First-principles data

Formula & System & Method & Remark & Result \\
\hline
*SiH$_3$OCH(CH$_3$)$_2$ → *SiH$_2$OCH(CH$_3$)$_2$ + *H on C54-TiSi$_2$(111) (Si-terminated) & - & RPBE//rev-vdW-DF2 & not checked against measurements & reaction energy relative to isolated adsorbed species, without coadsorbate interactions -0.44 eV \\
the reaction HCN* → CN* + H* on Al/Sc-terminated Al3Sc(111) & - & rev-vdW-DF2 & not checked against measurements; the surface itself rearranges & reaction energy relative to isolated adsorbed species, without coadsorbate interactions -0.07 eV \\
dissociation of adsorbed CCH$_2$CHC into adsorbed CCHCHC and H on Ir(111) & - & RPBE//rev-vdW-DF2 & not checked against measurements & reaction energy relative to isolated adsorbed species, without coadsorbate interactions -0.02 eV \\
dissociation of adsorbed Mo(OH)F$_4$ into adsorbed MoOF$_4$ and H on Mo(110) & - & optB88-vdW//rev-vdW-DF2 & this method puts whole depositions too far uphill & reaction energy relative to isolated adsorbed species, without coadsorbate interactions -0.70 eV \\
Mo(NH)(OH)* + H* → Mo(NH)* + H$_2$O* on the Mo/N-terminated β-Mo$_2$N(001) surface & - & RPBE//rev-vdW-DF2 & this method puts whole depositions too far uphill; the program warned about an electronic state & reaction energy relative to isolated adsorbed species, without coadsorbate interactions 1.87 eV \\
bare Cu(111) & reaction Hf(NMe2)4 → C8H23HfN4* + H* (by C-H scission; Hf(NMe2)4 = tetrakis(dimethylamido)hafnium) at a full inhibitor layer of 1,3-dimethylimidazol-2-ylidene (bound by IMe → C5H7N2* + ½ H2; 3.4 per nm²), less one molecule per cell,, 1.48 nm² cell & r²SCAN+rVV10 & not checked against measurements; a product has no bond to the surface, and might desorb; the inhibitors move aside, over an unknown barrier & ΔE$_r$ for forming the adsorbed products from the non-interacting reactants 0.25 eV \\
Re(0001) + 3.8 Cl nm⁻² (terrace) & etch step *ReCl4 + *Cl → ReCl5(g) (the Re is an adatom, and takes Cl from the terrace), A = 1.05 nm² per surface cell & RPBE//r²SCAN+rVV10 & not checked against measurements & energy of reaction to the adsorbed products, desorption energy not included 0.17 eV \\
reaction Ru(acac)2(CO)2* + O* → Ru(CH3C(O)CHC(CH2)O)(acac)(CO)2* + OH* on Ru(0001) & acac: acetylacetonate & optB88-vdW//rev-vdW-DF2 & this method puts whole depositions too far uphill & reaction energy relative to isolated adsorbed species, without coadsorbate interactions -0.82 eV \\
reaction Rh(cyclo[CCHCHCHCH])* → Rh* + cyclo[CCHCHCHCH]* on Si-terminated MnP-type RhSi(011) (axes b < a < c) & - & RPBE//rev-vdW-DF2 & this method puts whole depositions too far uphill & reaction energy relative to isolated adsorbed species, without coadsorbate interactions 1.17 eV \\
a-TiO$_2$ with a surface OH coverage of 4.1 per nm² & reaction O-H* + Ru(C6H6)(chd) → O-Ru(chd)(C6H6·H)* (Ru(C6H6)(chd) = (benzene)(1,3-cyclohexadiene)ruthenium), slab cell with a surface area of 1.46 nm² & optB88-vdW//r²SCAN+rVV10 & not checked against measurements; one patch of a glass that a learned potential made & ΔE, separated reactants → adsorbed products, annealed surface -1.20 eV \\
Al-terminated RuAl(100): AlH$_2$(N(CH$_3$)$_3$)* -> AlH(N(CH$_3$)$_3$)* + H* & - & rev-vdW-DF2 & this method puts whole depositions too far uphill & reaction energy relative to isolated adsorbed species, without coadsorbate interactions 0.66 eV \\
Si$_{30}$C$_{10}$O$_{55}$H$_{30}$ model of organosilicate glass (SiCOH) with a methyl-to-silicon ratio of 1:3 & reaction Si-CH3 + HCl → Si-Cl + CH4 of one molecule with one Si-CH3 bond, 3-bond average, typical sites & r²SCAN on r²SCAN+rVV10 geometries & the same calculation in r2SCAN+rVV10 missed its lab check on reaction energies; the glass is a bond-switching model & overall reaction energy from the separated molecule and glass to the reacted glass and gaseous by-product (negative if exothermic) -1.01 eV \\
amorphous Si3N4 with 4.3 F and 4.3 NH per nm² & reaction N-H* + RuO4 → N-RuO3(OH)*, 1.16 nm² cell & r²SCAN+rVV10 & not checked against measurements; a structure isn't fully relaxed; its edge-sharing tetrahedra may be unusually reactive; one patch of a glass that a learned potential made; the slab has a lower form & ΔE$_r$ for forming the adsorbed products from the non-interacting reactants 0.54 eV \\
the reaction C2H2* → CHC* + H* on Al/Ir-terminated IrAl(110) & - & RPBE//rev-vdW-DF2 & not checked against measurements & reaction energy relative to isolated adsorbed species, without coadsorbate interactions 0.57 eV \\
elementary step CH$_2$CHCH* → CH$_2$CCH* + H* at the Al/Rh-terminated (110) surface of RhAl & - & RPBE//rev-vdW-DF2 & not checked against measurements & reaction energy relative to isolated adsorbed species, without coadsorbate interactions -0.35 eV \\
the reaction Mo(Cp)* → Mo* + (Cp)* on Si-terminated tetragonal MoSi2(112) & - & rev-vdW-DF2 & this method puts whole depositions too far uphill; the surface itself rearranges & reaction energy relative to isolated adsorbed species, without coadsorbate interactions 2.30 eV \\